compound & space group & case & method & remark & surface energy [J/m²] \\
\hline
Ag2Ga3MgNaS8Zn & P2 & (120)-oriented surface & r²SCAN & - & 0.50 \\
C49 HfSi2 & Cmcm & (001) surface & r²SCAN & - & 1.51 \\
C19W18 & P-6 & (12-30)-oriented surface & r²SCAN & - & 3.30 \\
ClI2La & I4/m & (130)-oriented surface & r2SCAN+rVV10 & - & 0.19 \\
HfN3Ti2 & P6_3/mmc & (20-21)-oriented surface & r²SCAN & - & 2.04 \\
zinc silicon phosphide & Pca2_1 & (111)-oriented surface & r²SCAN & may be polar & 1.12 \\
rubidium niobate & Pm-3m & (211)-oriented surface & r2SCAN+rVV10 & may be polar & 2.03 \\
LaMgZnTaO6 & P42/n & (101) surface & r²SCAN & - & 1.34 \\
B4GeO7 & Pmn2_1 & (010)-oriented surface & r²SCAN & - & 0.52 \\
NbRe2Ta & Fm-3m & (331)-oriented surface & r²SCAN & - & 3.52 \\
KNO2Zr2 & P6_3/mmc & (0001)-oriented surface & r²SCAN & - & 0.48 \\
Al3Eu & P6_3/mmc & (10-11)-oriented surface & r²SCAN & - & 1.02 \\
CdBe3Se4 & P21 & (100) surface & r²SCAN & - & 0.41 \\
ClInS & R3m & (11-26)-oriented surface & r2SCAN+rVV10 & - & 0.44 \\
C5HfMo3Sc & P6_3mc & (10-13)-oriented surface & r²SCAN & - & 2.62 \\
AgBi2NbTe2O10 & P-1 & (1-10) surface & r²SCAN & perhaps lowered by a distortion & 0.38 \\